First-principles data

compound, space group, case, functional, remark, formation energy relative to that of off-center Cl on Hf's site [eV]
AlHf, #63, Cl at a vacancy of Al near Al on Hf's site, RPBE, not checked against measurements, -0.39